Relaxed structures from a DFT study of these cases:
- N on O's site with added H near the interface of amorphous HfO2 on amorphous In3GaZn2O8
- N on O's site near the interface of amorphous HfO2 on amorphous In3GaZn2O8

They can include metastable forms and reference structures, such as a clean host or a free molecule. Learned potentials proposed many of the starting structures, and made any amorphous part.

A periodic cell (Ga10HHf40In30NO159Zn20), relaxed in r2SCAN:
261
Lattice="11 0 0 0 11 0 0 0 26.6804" pbc="T T T"
O 4.341 5.748 0.328
In 1.721 9.258 0.264
O 5.072 0.008 0.508
Ga 0.833 4.092 0.742
O 3.469 8.266 0.727
O 10.503 5.401 0.91
In 9.619 1.842 0.954
Zn 5.079 1.875 1.08
O 0.394 7.796 1.128
O 7.003 5.299 1.427
Zn 6.9 7.387 1.42
O 7.41 9.666 1.481
O 8.845 7.345 1.584
In 9.609 9.391 1.794
O 0.582 2.62 1.911
O 0.698 10.222 1.9
In 1.878 0.962 1.99
O 1.939 5.06 1.978
In 4.867 9.509 1.958
In 3.658 6.51 2.114
Zn 7.222 0.419 2.304
In 8.881 5.265 2.343
O 3.575 2.163 2.409
Ga 0.729 6.462 2.403
O 9.233 0.408 2.476
O 6.425 2.273 2.519
Zn 5.928 4.117 2.46
O 9.141 3.199 2.76
O 5.386 7.61 2.757
O 3.131 10.416 2.925
Zn 3.03 3.802 3.285
O 2.111 7.345 3.292
O 4.602 5.022 3.465
O 5.785 10.707 3.546
O 10.506 5.922 3.664
In 1.536 9.256 3.696
Zn 4.25 0.864 3.824
O 10.264 9.087 3.885
Zn 7.753 2.448 3.98
In 0.001 3.386 3.98
O 0.701 1.27 4.245
O 7.887 5.616 4.24
In 9.948 0.128 4.507
In 5.779 6.58 4.662
In 9.244 7.373 4.675
O 1.865 3.944 4.782
O 8.01 0.695 4.944
O 7.291 8.1 4.859
In 6.649 9.945 5.325
O 3.508 1.347 5.481
O 9.792 3.648 5.629
O 7.051 3.1 5.692
O 3.844 6.917 5.653
O 1.861 9.319 5.748
Ga 8.087 4.655 5.865
In 1.552 1.139 6.213
In 2.629 5.262 6.208
O 4.755 9.71 6.324
O 6.325 5.525 6.374
O 10.671 0.03 6.5
Ga 3.364 8.471 6.508
O 9.908 7.933 6.555
Ga 4.269 0.414 6.893
Zn 5.506 3.595 6.896
In 7.636 1.427 6.969
Zn 0.337 9.159 6.97
O 7.474 10.35 7.209
O 5.575 1.569 7.416
O 8.839 5.309 7.448
O 1.025 5.533 7.446
O 3.835 4.255 7.516
In 10.6 3.973 7.647
O 2.75 0.288 7.897
O 0.875 2.249 7.899
Ga 9.165 7.044 7.947
O 9.097 2.328 8.076
Zn 6.356 6.073 8.185
O 2.851 8.086 8.238
In 10.331 0.571 8.535
O 6.342 4.088 8.81
O 7.555 7.549 8.756
O 0.521 9.76 8.842
Zn 1.5 6.709 8.957
In 7.054 9.661 9.104
Zn 2.171 1.906 9.319
O 10.455 7.02 9.276
Zn 5.441 1.287 9.424
In 2.67 9.766 9.524
In 4.315 4.467 9.582
O 5.01 10.347 9.612
O 7.312 1.187 9.692
In 8.037 3.368 9.744
O 9.08 10.022 9.719
O 10.085 4.246 9.774
O 5.276 6.444 9.835
O 4.012 2.431 9.854
O 2.641 5.654 10.247
Ga 10.542 8.792 10.231
O 10.48 1.189 10.482
O 2.365 0.437 10.731
O 1.391 8.056 10.698
Ga 9.826 5.893 10.775
In 7.014 7.042 11.02
In 8.569 0.56 11.235
O 1.695 2.946 11.186
O 8.036 5.245 11.153
In 3.765 7.172 11.158
O 6.719 9.1 11.22
O 9.19 7.644 11.301
In 10.649 3.031 11.539
Ga 5.198 10.123 11.588
O 8.569 2.681 11.724
O 3.605 9.142 11.652
Zn 0.786 0.364 11.782
In 3.607 1.938 11.901
O 4.064 4.106 12.04
In 2.051 4.771 12.14
O 10.816 9.686 12.059
O 5.473 0.908 12.207
O 10.904 5.235 12.176
O 5.402 6.731 12.56
In 1.327 8.341 12.788
Zn 7.979 4.141 12.907
O 10.846 1.484 13.12
In 9.117 8.767 13.052
O 8.224 10.744 13.091
O 2.541 6.59 13.217
Ga 5.135 4.991 13.252
O 2.675 0.983 13.556
O 5.287 9.927 13.708
N 6.404 3.811 13.836
O 10.686 7.492 13.871
O 1.213 3.864 13.981
O 7.703 7.705 14.041
Zn 5.849 8.065 13.971
Hf 6.328 0.594 14.238
Zn 3.437 10.32 14.334
O 9.255 4.533 14.401
Hf 10.979 5.573 14.381
Zn 9.722 0.513 14.489
Hf 1.244 1.911 14.63
H 9.95 2.913 14.661
O 2.218 8.786 14.666
O 4.33 5.343 14.988
O 5.053 1.908 15.184
Hf 3.13 6.979 15.321
O 8.044 0.61 15.374
O 0.437 10.977 15.371
O 10.25 2.471 15.482
Zn 8.289 6.79 15.556
O 4.865 8.026 15.659
Hf 5.77 3.908 15.751
O 1.478 5.916 15.844
O 5.89 10.816 16.22
O 2.333 2.292 16.266
O 9.962 5.997 16.258
O 3.099 10.693 16.272
O 7.068 5.41 16.379
O 7.38 2.84 16.534
Hf 9.099 3.983 16.539
Hf 1.348 9.735 16.669
Hf 4.289 1.176 16.922
O 7.604 7.979 17.041
Hf 5.779 8.985 17.189
Hf 7.748 0.95 17.322
O 2.467 7.862 17.285
O 4.483 3.416 17.364
O 10.773 8.321 17.375
O 0.104 4.114 17.551
Hf 0.625 6.443 17.655
O 9.443 10.718 17.656
Hf 2.037 3.342 17.903
O 9.268 2.138 18.191
O 8.611 4.723 18.307
Hf 7.029 6.088 18.334
Hf 9.012 8.843 18.345
O 5.906 1.293 18.361
O 5.278 7.426 18.418
O 4.455 9.951 18.516
O 7.199 10.041 18.549
O 1.271 10.693 18.46
O 3.32 1.88 18.72
O 2.146 5.223 18.715
O 0.881 2.176 19.128
Hf 10.478 0.599 19.207
O 5.936 4.846 19.285
Hf 5.195 3.033 19.433
Hf 10.077 3.698 19.446
Hf 3.568 8.182 19.363
O 10.668 5.891 19.507
O 8.313 7.218 19.493
O 1.461 7.749 19.745
O 9.99 9.511 19.995
Hf 2.477 0.691 20.127
Hf 5.885 10.732 20.053
O 6.801 2.494 20.5
Hf 1.511 5.806 20.642
O 9.806 1.958 20.687
O 3.605 6.611 20.651
O 2.695 9.723 20.741
O 4.497 1.061 20.756
O 8.746 4.502 20.774
O 5.061 9.064 20.905
O 0.607 0.204 21.005
O 0.489 4.006 21.049
O 4.25 3.719 21.131
Hf 9.274 6.367 21.14
Hf 0.676 9.094 21.2
O 7.308 10.698 21.411
O 2.272 1.939 21.747
O 0.079 6.999 21.884
Hf 7.475 3.503 21.997
Hf 0.282 2.156 22.093
O 8.013 7.637 22.094
Hf 4.381 5.517 22.211
O 6.398 5.227 22.366
O 2.248 5.662 22.538
Hf 3.89 9.146 22.593
Hf 4.136 2.17 22.654
Hf 8.191 9.549 22.673
O 1.945 8.58 22.826
O 10.207 9.417 22.802
O 4.174 0.043 23.121
O 8.841 5.396 23.102
O 6.179 2.377 23.258
O 8.905 2.62 23.268
O 4.791 7.383 23.274
O 4.027 4.075 23.621
O 0.589 0.686 23.729
O 0.434 3.266 23.819
Hf 7.246 6.608 23.806
Hf 1.34 6.883 23.834
O 7.259 8.669 24.271
O 8.609 10.936 24.259
Hf 9.723 4.215 24.538
O 3.212 1.856 24.564
Hf 7.519 1.718 24.677
Hf 10.497 10.26 24.7
O 6.126 0.205 24.918
O 10.918 5.921 24.907
O 3.734 9.209 24.863
O 5.746 5.799 24.995
O 2.792 6.317 25.057
O 0.574 8.514 25.244
Hf 4.119 0.131 25.261
Hf 1.17 1.905 25.273
O 8.041 3.525 25.481
O 8.381 6.295 25.507
Hf 3.863 4.319 25.596
Hf 4.477 7.391 25.596
Hf 7.268 9.911 26.087
O 10.839 0.578 26.207
O 10.594 3.133 26.199
O 9.277 9.164 26.223
O 2.167 3.522 26.281
Zn 6.76 4.701 26.301
O 5.297 3.151 26.35
Hf 10.017 7.122 26.358
O 2.381 0.321 26.508
O 7.922 0.979 26.639
O 6.035 8.298 26.564

A periodic cell (Ga10HHf40In30NO159Zn20, charge +5, net moment 1 μB), relaxed in r2SCAN:
261
Lattice="11 0 0 0 11 0 0 0 26.6804" pbc="T T T"
O 4.31 5.749 0.343
In 1.718 9.284 0.297
O 5.083 10.995 0.514
Ga 0.837 4.102 0.749
O 3.469 8.275 0.745
O 10.505 5.408 0.897
In 9.635 1.841 0.969
Zn 5.068 1.881 1.056
O 0.392 7.81 1.146
O 6.967 5.31 1.435
Zn 6.904 7.414 1.429
O 7.423 9.647 1.481
O 8.854 7.35 1.602
In 9.632 9.402 1.818
O 0.557 2.638 1.901
O 0.722 10.232 1.941
In 1.867 0.986 2.049
O 1.927 5.042 2.03
In 4.856 9.521 1.997
In 3.659 6.501 2.146
Zn 7.232 0.414 2.265
In 8.864 5.273 2.31
O 3.561 2.199 2.374
Ga 0.733 6.473 2.411
O 9.242 0.414 2.491
O 6.374 2.256 2.534
Zn 5.911 4.114 2.479
O 9.118 3.213 2.749
O 5.389 7.615 2.772
O 3.157 10.449 2.976
Zn 3.013 3.789 3.329
O 2.117 7.33 3.33
O 4.584 5.017 3.51
O 5.833 10.705 3.551
Zn 4.349 0.939 3.749
O 10.522 5.875 3.666
In 1.587 9.257 3.737
Zn 7.759 2.396 3.93
In 10.959 3.472 3.941
O 10.306 9.106 3.91
O 0.729 1.346 4.209
O 7.903 5.646 4.217
In 10.019 0.161 4.519
In 5.813 6.585 4.646
In 9.271 7.386 4.656
O 1.846 3.834 4.89
O 7.316 8.085 4.949
O 8.072 0.694 4.959
In 6.709 9.96 5.323
O 3.629 1.54 5.393
O 7.074 3.087 5.629
O 9.794 3.673 5.656
O 3.905 6.914 5.725
Ga 8.1 4.658 5.809
O 1.942 9.244 5.797
In 1.628 1.562 6.123
In 2.631 5.297 6.172
O 6.312 5.467 6.336
O 4.793 9.81 6.336
O 10.814 0.169 6.51
O 9.976 8.008 6.518
Ga 3.479 8.502 6.509
Zn 5.475 3.574 6.677
Ga 4.326 0.551 6.773
In 7.675 1.469 6.94
Zn 0.366 9.274 6.906
O 7.505 10.401 7.221
O 3.819 4.153 7.413
O 8.808 5.415 7.406
O 5.619 1.63 7.478
O 1.046 5.55 7.458
In 10.531 4.04 7.664
O 2.803 0.602 7.793
O 0.882 2.409 7.935
Ga 9.211 7.152 7.891
O 9.092 2.334 8.139
Zn 6.618 6.041 8.106
O 3.095 8.202 8.347
In 10.438 0.643 8.535
O 7.603 7.654 8.721
O 6.481 4.108 8.767
O 0.619 9.761 8.845
Zn 1.361 6.559 9.019
In 7.075 9.823 9.125
In 2.711 10.108 9.246
Zn 2.22 2.191 9.322
O 10.404 7.027 9.289
In 4.501 4.505 9.352
Zn 5.407 1.349 9.467
O 9.168 10.011 9.726
O 4.902 10.405 9.705
O 7.277 1.076 9.767
In 8.054 3.307 9.802
O 10.025 4.28 9.833
O 5.449 6.461 9.854
O 4.093 2.601 10.047
O 2.894 5.568 10.183
Ga 10.626 8.78 10.212
In 3.727 7.526 10.297
O 10.526 1.233 10.513
O 2.335 0.533 10.67
O 1.463 7.724 10.655
Ga 9.807 5.883 10.849
In 7.221 7.179 10.839
In 8.643 0.518 11.234
O 1.726 3.067 11.172
O 6.641 9.12 11.217
O 7.972 5.291 11.358
O 9.27 7.659 11.351
In 10.676 3.047 11.637
Ga 5.122 10.139 11.667
Zn 0.8 0.336 11.812
O 8.559 2.653 11.773
O 3.614 8.97 11.787
In 3.444 1.844 11.951
In 2.152 4.902 12.004
O 0.083 9.559 11.984
O 5.391 0.982 12.246
O 10.973 5.232 12.173
In 1.607 8.229 12.716
O 5.226 6.654 12.86
Zn 7.884 4.009 13.007
N 5.763 5.657 13.097
In 9.372 8.776 13.117
O 8.45 10.655 13.062
O 10.898 1.496 13.167
O 3.786 3.639 13.167
H 4.763 3.66 13.278
O 2.449 6.362 13.507
O 2.523 0.847 13.566
O 5.22 10.089 13.726
O 1.244 3.824 13.933
O 10.849 7.486 13.903
O 6.438 3.091 14.015
O 7.797 7.754 14.005
Zn 6.163 8.552 14.212
Hf 6.14 0.948 14.289
O 9.24 4.53 14.338
Hf 0.034 5.554 14.326
Zn 3.368 10.284 14.34
Zn 9.509 0.699 14.421
O 2.26 8.729 14.732
Hf 1.044 1.534 14.857
Ga 2.791 4.082 14.873
O 7.834 0.609 15.314
O 0.179 10.723 15.329
Zn 8.406 6.727 15.447
O 4.195 5.075 15.504
Hf 3.129 7.016 15.488
O 4.949 7.899 15.62
O 4.911 1.937 15.656
O 10.333 2.296 15.678
Hf 5.879 3.838 15.894
O 1.563 5.652 15.909
O 2.286 2.757 16.108
O 7.128 5.372 16.115
O 10.038 5.904 16.206
O 5.791 10.607 16.232
O 2.709 10.927 16.194
Hf 9.233 3.828 16.372
O 7.484 2.765 16.549
Hf 1.139 9.592 16.693
O 7.583 7.743 17.05
Hf 4.286 0.669 17.126
Hf 7.761 0.873 17.327
O 2.365 7.815 17.258
Hf 5.806 8.789 17.254
O 10.676 8.196 17.399
O 10.981 4.051 17.649
Hf 0.544 6.325 17.68
O 9.352 10.574 17.687
Hf 1.832 3.32 17.978
O 5.624 4.27 18.069
Hf 7.003 5.893 18.141
O 8.52 4.612 18.192
O 9.202 1.977 18.317
O 5.987 1.18 18.432
O 5.201 7.274 18.426
Hf 8.936 8.691 18.43
O 4.35 9.913 18.4
O 1.175 10.581 18.439
O 3.419 1.994 18.534
O 7.118 9.826 18.59
O 2.095 5.138 18.731
O 0.893 2.002 19.123
Hf 10.397 0.484 19.27
Hf 9.893 3.624 19.495
O 10.593 5.905 19.485
O 8.139 7.056 19.472
Hf 3.522 8.117 19.461
Hf 5.244 2.89 19.551
O 1.469 7.712 19.773
O 9.924 9.404 20.042
Hf 2.438 0.7 20.091
Hf 5.886 10.614 20.098
O 6.884 2.716 20.498
O 4.508 1.065 20.658
O 9.794 1.901 20.738
O 8.64 4.541 20.734
Hf 1.442 5.763 20.687
O 3.576 6.521 20.654
O 2.679 9.743 20.723
O 4.997 8.987 20.861
O 0.605 0.158 21.005
O 0.427 3.959 20.97
O 4.335 3.766 21.108
Hf 9.207 6.383 21.152
Hf 0.665 9.06 21.238
O 7.297 10.721 21.399
O 2.281 1.94 21.68
O 0.044 6.976 21.878
Hf 0.275 2.125 22.131
O 8.005 7.67 22.105
Hf 7.483 3.612 22.152
Hf 4.329 5.552 22.315
O 6.351 5.305 22.354
O 2.184 5.633 22.551
Hf 3.859 9.161 22.647
Hf 4.135 2.168 22.683
Hf 8.206 9.58 22.696
O 1.938 8.566 22.821
O 10.214 9.41 22.82
O 4.206 0.061 23.09
O 8.765 5.346 23.082
O 6.175 2.389 23.237
O 8.921 2.627 23.3
O 4.776 7.417 23.27
O 3.993 4.048 23.624
O 0.594 0.688 23.731
O 0.45 3.272 23.805
Hf 7.213 6.655 23.84
Hf 1.313 6.881 23.874
O 7.256 8.706 24.263
O 8.62 10.957 24.265
O 3.207 1.838 24.547
Hf 9.736 4.204 24.566
Hf 7.513 1.718 24.716
Hf 10.501 10.258 24.732
O 6.125 0.217 24.923
O 10.885 5.926 24.902
O 3.72 9.223 24.854
O 5.704 5.804 24.985
O 2.795 6.311 25.032
Hf 4.122 0.137 25.287
Hf 1.177 1.899 25.293
O 0.584 8.511 25.259
O 8.016 3.554 25.466
O 8.363 6.334 25.5
Hf 3.859 4.319 25.616
Hf 4.451 7.404 25.649
Hf 7.266 9.912 26.103
O 10.852 0.569 26.224
O 10.586 3.126 26.186
O 9.279 9.173 26.227
O 5.3 3.137 26.315
O 2.16 3.526 26.282
Zn 6.744 4.718 26.308
Hf 10.007 7.138 26.374
O 2.39 0.338 26.517
O 6.048 8.282 26.538
O 7.922 0.991 26.658

A periodic cell (Ga10HHf40In30NO159Zn20, charge +5, net moment 1 μB), relaxed in r2SCAN:
261
Lattice="11 0 0 0 11 0 0 0 26.6804" pbc="T T T"
O 4.313 5.762 0.342
In 1.719 9.294 0.296
O 5.08 0.007 0.522
O 3.472 8.286 0.745
Ga 0.834 4.112 0.75
O 10.504 5.417 0.899
In 9.631 1.853 0.972
Zn 5.07 1.891 1.071
O 0.399 7.815 1.144
O 6.969 5.324 1.441
Zn 6.908 7.43 1.433
O 7.422 9.657 1.481
O 8.858 7.361 1.603
In 9.632 9.412 1.82
O 0.558 2.647 1.902
O 0.722 10.237 1.943
O 1.929 5.048 2.033
In 4.854 9.531 2.003
In 1.866 0.992 2.059
In 3.662 6.511 2.146
Zn 7.232 0.419 2.276
In 8.866 5.279 2.314
O 3.564 2.2 2.39
Ga 0.737 6.482 2.412
O 9.242 0.423 2.495
O 6.382 2.264 2.545
Zn 5.921 4.121 2.486
O 9.119 3.218 2.757
O 5.391 7.625 2.772
O 3.155 10.454 2.985
Zn 3.018 3.799 3.328
O 2.122 7.338 3.332
O 4.587 5.026 3.509
O 5.832 10.711 3.559
O 10.526 5.886 3.666
In 1.585 9.262 3.743
Zn 4.343 0.939 3.769
In 10.97 3.476 3.937
O 10.309 9.114 3.914
Zn 7.762 2.397 3.95
O 0.74 1.352 4.21
O 7.909 5.643 4.224
In 10.023 0.173 4.521
In 5.819 6.588 4.644
In 9.275 7.392 4.655
O 1.859 3.833 4.897
O 7.318 8.089 4.935
O 8.075 0.691 4.974
In 6.706 9.957 5.33
O 3.634 1.521 5.421
O 7.092 3.079 5.659
O 9.817 3.688 5.653
O 3.917 6.921 5.733
Ga 8.108 4.655 5.818
O 1.934 9.239 5.804
In 1.641 1.575 6.132
In 2.655 5.298 6.169
O 6.315 5.471 6.334
O 4.79 9.804 6.35
O 10.832 0.18 6.504
O 9.955 8.018 6.524
Ga 3.47 8.504 6.518
Zn 5.5 3.571 6.718
Ga 4.327 0.539 6.811
Zn 0.356 9.275 6.909
In 7.67 1.443 6.97
O 7.505 10.374 7.229
O 3.824 4.149 7.426
O 8.815 5.403 7.415
O 1.065 5.584 7.438
O 5.617 1.622 7.509
In 10.579 4.058 7.641
O 2.806 0.601 7.835
Ga 9.182 7.152 7.888
O 0.925 2.422 7.96
O 9.119 2.338 8.115
Zn 6.594 6.053 8.104
O 3.06 8.195 8.354
In 10.472 0.67 8.52
O 6.469 4.109 8.741
O 7.587 7.635 8.747
O 0.606 9.782 8.844
Zn 1.35 6.604 9.001
In 7.075 9.8 9.141
O 10.389 7.045 9.271
In 2.69 10.106 9.289
Zn 2.27 2.148 9.373
In 4.485 4.504 9.365
Zn 5.421 1.334 9.513
O 7.294 1.057 9.738
In 8.093 3.362 9.725
O 4.902 10.371 9.682
O 10.102 4.297 9.793
O 9.153 10.016 9.754
O 5.437 6.428 9.864
O 4.144 2.617 10.116
O 2.857 5.586 10.197
Ga 10.6 8.798 10.214
In 3.726 7.51 10.278
O 10.598 1.21 10.5
O 1.388 7.79 10.642
O 2.436 0.536 10.752
Ga 9.848 5.902 10.815
In 7.194 7.129 10.892
In 8.674 0.553 11.218
O 1.795 3.059 11.22
O 6.607 9.066 11.219
O 8.027 5.262 11.285
O 9.261 7.663 11.355
O 8.643 2.664 11.642
In 10.74 3.054 11.565
Ga 5.075 10.092 11.63
Zn 0.864 0.357 11.835
O 3.578 8.916 11.765
O 10.988 9.631 12.015
In 3.556 1.962 12.078
In 2.223 4.891 12.058
O 5.387 0.891 12.238
O 0.006 5.24 12.152
In 1.525 8.265 12.683
Zn 8.016 3.982 12.885
O 5.258 6.154 13.027
O 10.838 1.493 13.146
In 9.274 8.823 13.098
O 8.233 10.758 13.085
O 3.789 3.85 13.328
N 5.538 5.053 13.319
O 2.351 6.395 13.531
O 2.521 0.921 13.599
O 5.19 9.944 13.663
O 6.826 2.708 13.863
O 10.783 7.526 13.895
O 7.739 7.694 13.925
O 1.158 3.783 13.995
Zn 6.028 8.328 14.122
Hf 6.316 0.658 14.21
O 9.217 4.581 14.304
Hf 0.019 5.582 14.284
Zn 3.378 10.36 14.351
Zn 9.481 0.731 14.468
O 2.214 8.822 14.656
Hf 0.995 1.616 14.823
Ga 2.736 4.103 14.923
O 0.162 10.791 15.337
Hf 6.051 3.659 15.401
Zn 8.368 6.711 15.412
Hf 3.006 7.158 15.429
O 7.906 0.384 15.475
O 4.998 1.902 15.522
O 4.885 7.82 15.605
O 10.261 2.318 15.667
O 4.224 4.961 15.817
O 1.605 5.629 15.879
O 2.294 2.736 16.137
O 7.126 5.293 16.06
O 5.66 10.547 16.106
O 10.045 5.92 16.179
O 2.703 10.903 16.234
Hf 9.214 3.874 16.365
O 7.464 2.753 16.494
Hf 1.063 9.668 16.735
H 4.274 4.969 16.802
O 7.555 7.751 16.997
Hf 4.293 0.735 17.053
O 2.242 7.861 17.178
Hf 5.785 8.806 17.204
Hf 7.8 0.889 17.394
O 10.629 8.201 17.404
O 10.976 4.061 17.634
Hf 0.531 6.341 17.661
O 9.404 10.586 17.751
Hf 1.82 3.318 18.002
Hf 6.966 5.857 18.081
O 5.545 4.411 18.237
O 8.505 4.606 18.18
O 9.207 2.001 18.345
O 5.968 1.203 18.387
O 5.15 7.316 18.382
Hf 8.908 8.689 18.428
O 4.366 9.953 18.392
O 3.418 2.01 18.538
O 7.112 9.872 18.509
O 1.165 10.6 18.491
O 2.101 5.158 18.701
O 0.879 2.013 19.146
Hf 10.392 0.492 19.331
O 8.107 7.051 19.44
Hf 9.901 3.643 19.499
O 10.597 5.931 19.461
Hf 3.565 8.149 19.498
Hf 5.239 2.921 19.552
O 1.501 7.736 19.766
Hf 2.448 0.707 20.093
O 9.912 9.37 20.062
Hf 5.869 10.636 20.06
O 6.887 2.7 20.495
O 4.508 1.06 20.661
O 8.643 4.559 20.727
Hf 1.455 5.789 20.675
O 3.595 6.526 20.654
O 2.688 9.764 20.747
O 9.796 1.934 20.767
O 0.446 3.984 20.949
O 5.005 9 20.86
O 0.603 0.163 21.033
O 4.336 3.76 21.134
Hf 9.196 6.408 21.127
Hf 0.668 9.062 21.24
O 7.318 10.704 21.333
O 2.288 1.949 21.682
O 0.045 6.987 21.857
Hf 0.292 2.149 22.142
Hf 7.486 3.614 22.139
O 7.996 7.683 22.092
Hf 4.336 5.558 22.321
O 6.355 5.307 22.357
O 2.186 5.648 22.542
Hf 4.14 2.18 22.691
Hf 3.859 9.178 22.662
Hf 8.209 9.594 22.677
O 1.94 8.572 22.827
O 10.213 9.414 22.824
O 4.211 0.075 23.101
O 8.773 5.365 23.072
O 6.178 2.401 23.24
O 8.912 2.648 23.311
O 4.78 7.43 23.269
O 3.992 4.059 23.634
O 0.591 0.706 23.737
O 0.448 3.293 23.809
Hf 7.22 6.665 23.835
Hf 1.316 6.886 23.874
O 7.264 8.719 24.252
O 8.617 10.972 24.252
O 3.206 1.851 24.555
Hf 9.724 4.226 24.571
Hf 7.513 1.734 24.722
Hf 10.495 10.27 24.732
O 6.125 0.23 24.93
O 10.89 5.937 24.908
O 3.72 9.236 24.858
O 5.709 5.816 24.984
O 2.798 6.321 25.03
Hf 4.122 0.152 25.296
Hf 1.173 1.91 25.302
O 0.584 8.523 25.259
O 8.016 3.565 25.484
O 8.372 6.335 25.495
Hf 3.859 4.327 25.623
Hf 4.455 7.415 25.649
Hf 7.268 9.922 26.099
O 10.849 0.578 26.227
O 10.585 3.136 26.187
O 9.278 9.184 26.226
O 5.299 3.147 26.327
O 2.159 3.537 26.287
Zn 6.742 4.734 26.314
Hf 10.011 7.15 26.376
O 2.388 0.351 26.524
O 6.056 8.29 26.532
O 7.925 0.996 26.658
